Compound, Case, Theory, Magnetic moment [μB/atom]
VSSe, "2D form, constrained to the TiSSe lattice", LDA, 0.30